Calculated properties

Q: What does r²SCAN+SOC give for YScGa in Pnma?
A: The electronic density of states near the Fermi level (within about 0.4 eV) is 0.905 states/eV per atom.

Q: What does GGA-PBEsol give for a (010) slab of monoclinic Sn4Al2Sr3 in No. 12 (9.1 Å thick film)?
A: The surface energy γ is 0.76 J m-2.

Task: estimate the HSE result for a (010) slab of orthorhombic YAsS in No. 62 (5.7 Å thick film).
Answer: theoretical energy band gap 0.00 eV

Q: What does HSE03 give for a (101) slab of tetragonal Zn4Cu4Ca in No. 87 (15.1 Å thick film) (remark: doubtful: it includes the strain energy of another functional's geometry)?
A: The surface energy γ is 1.07 J m-2.

Q: What does HISS give for a (100) slab of orthorhombic PtK2As2 in No. 63 (12.6 Å thick film)?
A: The electron affinity χ is 2.01 eV.

Task: estimate the GGA-PBEsol result for a (110) film of Pt3Ru (approx. thickness: 10 Å, orientation: {100} (parent cubic basis), substitution: Ni for outermost Pt).
Answer: electronic density of states near the Fermi level (within about 0.2 eV) 1.470 states/eV per atom, degree of spin polarisation around E_F -1.43 % and largest atomic spin magnetic moment 0.561 μ_B

Task: estimate the GGA-PBEsol result for a (110) slab of orthorhombic Ni5PdFe4 in No. 47 (4.1 Å thick film).
Answer: nearest-neighbor distance averaged over all atoms 2.386 angstrom, height difference between the highest and lowest nuclei in the film 2.251 angstrom and smallest interatomic separation 2.344 angstrom

Task: estimate the TM result for a (100) slab of monoclinic Y5TeSe5 in No. 12 (12.2 Å thick film).
Answer: electronic density of states near the Fermi level (within about 0.2 eV) 0.511 states/eV per atom

Task: estimate the r²SCAN result for As substituting for P (site 3 of 5) in In5Al2P5Sb2 in R3m (6.67% As).
Answer: lattice parameter a 4.227 angstrom, lattice parameter c 72.84 angstrom, average of the 4 shortest interatomic distances from the doping site 2.637 angstrom and lattice volume change on a per-atom basis 0.536 %

Task: estimate the HLE17 result for a neutral Cu-on-Al antisite (next to 11 Al, 2 Cu and 2 Ru) in RuIrCu2Al8 in C222 (36-atom cell).
Answer: electronic density of states near the Fermi level (within about 0.4 eV) 0.372 states/eV per atom

Task: estimate the HSE result for the (001) surface of Fe5Ni6Ge in Immm (5.2 Å film).
Answer: electronic density of states near the Fermi level (within about 0.2 eV) 0.253 states/eV per atom

Task: estimate the PET-OMAD-S+D3(BJ) (machine-learned potential) result for Pt incorporated on the Sn sublattice in monoclinic SnZrS2Se2 in No. 12 (1 out of 6).
Answer: energy of substitution 0.30 eV